First-principles data

compound; symmetry; case; functional; Seebeck coefficient with 10²⁰ holes per cm³ at 300 K from the bands alone [μV/K]; conductivity mass with 10²⁰ holes per cm³ at 300 K [mₑ]; complexity factor with 10²⁰ holes per cm³ at 300 K; peak power factor with holes at 300 K for 10 fs [μW/(cm K²)]; peak power factor with holes at 300 K for 10 fs along the best axis [μW/(cm K²)]; ratio of the best axis's peak power factor with holes at 300 K to the worst axis's at that doping
HfMoTe2SeS; P-3m1, #164; temperature: 300, bands: hse06, doping: 20; Boltzmann transport at a constant relaxation time (r2SCAN's bands fitted to HSE06's, with spin-orbit coupling); 153; 1.55; 0.9; 5.0; 7.6; 1000
Li2LaScCd2Sb4; P-3m1, #164; temperature: 300, bands: hse06, doping: 20; Boltzmann transport at a constant relaxation time (r2SCAN's bands fitted to HSE06's, with spin-orbit coupling); 53; 0.31; 1.4; 2.7; 3.3; 2.5
Ac2BiO2; Cmce; temperature: 300, bands: hse06, doping: 20; Boltzmann transport at a constant relaxation time (r2SCAN's bands fitted to HSE06's, with spin-orbit coupling); 186; 0.23; 22.3; 43.0; 70.5; 364.0